We ran r2SCAN+U on a neutral vacant nickel site (Va_{Ni}) in MgNi₂O₃ [P4/mmm] and found that its change of the net moment by a vacancy is 0.00 μB.
We ran r2SCAN+rVV10 on a neutral vacant platinum site (Va_{Pt}) in Pt₃SnBi₂ [P6₃/mmc] and found that its change of the net moment by a vacancy is 0.00 μB.
We ran r2SCAN+rVV10 on a neutral vacant zinc site (Va_{Zn}) in zinc selenide and found that its change of the net moment by a vacancy is 0.00 μB.
When a neutral vacant oxygen site (Va_{O}) in LaIn₃(BO₃)₄ [R-3] is calculated with HSE, the change of the net moment by a vacancy is 0.00 μB.
When a neutral vacant oxygen site (Va_{O}) in Sc₃In(AsO₄)₄ [P-4m2] is calculated with r²SCAN, the change of the net moment by a vacancy is 0.00 μB.
When a neutral S vacancy in Ca2Zn2As2S [R-3m] is calculated with r2SCAN+rVV10, the change of the net moment by a vacancy is 0.00 μB.
We ran r²SCAN on a neutral vacant rhodium site (Va_{Rh}) in Sr₃Mg₈Rh₄ [Fm-3m] and found that its change of the net moment by a vacancy is 0.00 μB.
When a neutral vacant nitrogen site (Va_{N}) in Sr₁₂GeAs₃N₄ [Im-3] is calculated with r²SCAN, the change of the net moment by a vacancy is 0.00 μB.
When a neutral vacant oxygen site (Va_{O}) in wolframite-type magnesium tungstate is calculated with r2SCAN+U, the change of the net moment by a vacancy is 0.00 μB.
When a neutral O vacancy in Li12Al13O26 [R-3] is calculated with r²SCAN, the change of the net moment by a vacancy is 0.00 μB.
We ran r2SCAN+rVV10 on a neutral vacant bromine site (Va_{Br}) in Sr₄SbTe₂Br [I4/mmm] and found that its change of the net moment by a vacancy is 1 μB.
We ran r²SCAN on a neutral Mo vacancy in Sc2Mo3O12 [P2/c] and found that its change of the net moment by a vacancy is 0.00 μB.
When a neutral vacant oxygen site (Va_{O}) in Sc₂MoO₆ [P321] is calculated with r²SCAN (remark: unsure), the change of the net moment by a vacancy is 0.00 μB.
We ran GGA-PBEsol on a neutral vacant strontium site (Va_{Sr}) in Sr₄Ag₃As₄ [P6₃/mmc] and found that its change of the net moment by a vacancy is 0.00 μB.
We ran r²SCAN on a neutral vacant nitrogen site (Va_{N}) in Sr₂₁B₆N₂₀ [Pm] and found that its change of the net moment by a vacancy is 1 μB.
We ran r2SCAN+U on a neutral vacant oxygen site (Va_{O}) in Sr₂HfTiO₆ [P2₁/c] and found that its change of the net moment by a vacancy is 2 μB.
We ran r2SCAN+rVV10 on a neutral vacant germanium site (Va_{Ge}) in Be₁₀Ge₃Te₁₆ [P-43n] and found that its change of the net moment by a vacancy is 0.00 μB.
We ran r²SCAN on a neutral vacant oxygen site (Va_{O}) in magnesium dimolybdate [C2/c] and found that its change of the net moment by a vacancy is 0.00 μB.
We ran r²SCAN on a neutral vacant nitrogen site (Va_{N}) in CaGd₃Tb₄N₈ [R-3m] (remark: 4f moments left out) and found that its change of the net moment by a vacancy is 2.97 μB.
We ran r2SCAN+rVV10 on a neutral Cd vacancy in Cd6Te5S [P31m] and found that its change of the net moment by a vacancy is 0.00 μB.
We ran r2SCAN+rVV10 on a neutral vacant silver site (Va_{Ag}) in AgPt₂IrSe₆ [P-31m] and found that its change of the net moment by a vacancy is 0.00 μB.
When a neutral vacant magnesium site (Va_{Mg}) in MgPt₂Cu [P4/mmm] is calculated with r²SCAN, the change of the net moment by a vacancy is 0.00 μB.
When a neutral vacant nitrogen site (Va_{N}) in YNbN₂ [P6₃/mmc] is calculated with r²SCAN, the change of the net moment by a vacancy is 1.01 μB.
When a neutral vacant zinc site (Va_{Zn}) in Mg₂RuZn₃ [R-3m] is calculated with r²SCAN, the change of the net moment by a vacancy is 0.00 μB.
We ran r²SCAN on a neutral vacant oxygen site (Va_{O}) in Sr₂CoScPO₃ [P4/nmm] and found that its change of the net moment by a vacancy is 1.26 μB.
When a neutral vacant strontium site (Va_{Sr}) in Sr₃As₈Te₃ [Pmn2₁] is calculated with r2SCAN+rVV10, the change of the net moment by a vacancy is 0.00 μB.
When a neutral O vacancy in La2Ir2O7 [Pnnm] is calculated with r²SCAN, the change of the net moment by a vacancy is 0.16 μB.
We ran r²SCAN on a neutral Bi vacancy in CaY4AgAlBi [Ima2] and found that its change of the net moment by a vacancy is 0.00 μB.
We ran r²SCAN on a neutral vacant aluminum site (Va_{Al}) in B2 PtAl and found that its change of the net moment by a vacancy is 0.00 μB.
We ran r²SCAN on a neutral vacant indium site (Va_{In}) in AuInSe₂ [R-3m] (remark: unsure) and found that its change of the net moment by a vacancy is 0.00 μB.
When a neutral vacant nitrogen site (Va_{N}) in MnScHf₃N₅ [R3m] is calculated with r²SCAN, the change of the net moment by a vacancy is 1.34 μB.
We ran r²SCAN on a neutral vacant nitrogen site (Va_{N}) in Li₂₃Zr₁₂N₂₃ [P1] and found that its change of the net moment by a vacancy is 0.00 μB.